Ba2BiCl (space group R-3m) was studied in r²SCAN, where its C13 equals 15.86 GPa, its C33 equals 20.33 GPa, its C44 equals 16.84 GPa, its Poisson's ratio ν_H in the Hill approximation equals 0.254, its polycrystalline longitudinal sound velocity equals 2.675 km s⁻¹ and its S-wave velocity of the polycrystalline material equals 1.536 km s⁻¹.
tetragonal CdAgPS4 (space group I-4) was studied in LDA, where its C13 equals 40.94 GPa, its C33 equals 60.24 GPa, its C44 equals 20.77 GPa, its Poisson's ratio ν_H in the Hill approximation equals 0.356, its polycrystalline longitudinal sound velocity equals 3.812 km s⁻¹ and its S-wave velocity of the polycrystalline material equals 1.801 km s⁻¹.